Computed values

DFT (r2SCAN) run on PrV2O9I in #57 finished: one-dimensional rms displacement of Pr atoms at 298 K = 0.076 Å, one-dimensional rms displacement of V atoms at 298 K = 0.074 Å, one-dimensional rms displacement of I atoms at 298 K = 0.080 Å, one-dimensional rms displacement of O atoms at 298 K = 0.110 Å
DFT (r2SCAN) run on Ti2CdC in P63/mmc finished: one-dimensional rms displacement of Ti atoms at 298 K = 0.062 Å, one-dimensional rms displacement of Cd atoms at 298 K = 0.093 Å, one-dimensional rms displacement of C atoms at 298 K = 0.067 Å
DFT (r2SCAN) run on Sn2Ca3O7 in #36 finished: one-dimensional rms displacement of Ca atoms at 298 K = 0.081 Å, one-dimensional rms displacement of Sn atoms at 298 K = 0.057 Å, one-dimensional rms displacement of O atoms at 298 K = 0.084 Å
r²SCAN+U run on MnCs2P2O7 in #62 finished: one-dimensional rms displacement of Cs atoms at 298 K = 0.146 Å, one-dimensional rms displacement of Mn atoms at 298 K = 0.110 Å, one-dimensional rms displacement of P atoms at 298 K = 0.113 Å, one-dimensional rms displacement of O atoms at 298 K = 0.154 Å
DFT (r2SCAN) run on orthorhombic cobalt monophosphide finished: one-dimensional rms displacement of Co atoms at 298 K = 0.063 Å, one-dimensional rms displacement of P atoms at 298 K = 0.061 Å
DFT (r2SCAN) run on half-Heusler TiCoSb in F-43m finished: one-dimensional rms displacement of Ti atoms at 298 K = 0.066 Å, one-dimensional rms displacement of Co atoms at 298 K = 0.063 Å, one-dimensional rms displacement of Sb atoms at 298 K = 0.061 Å
DFT (r2SCAN) run on corundum-type indium(III) sulfide finished: one-dimensional rms displacement of In atoms at 298 K = 0.101 Å, one-dimensional rms displacement of S atoms at 298 K = 0.095 Å
DFT (r2SCAN) run on polydymite (trinickel tetrasulfide) finished: one-dimensional rms displacement of Ni atoms at 298 K = 0.073 Å, one-dimensional rms displacement of S atoms at 298 K = 0.075 Å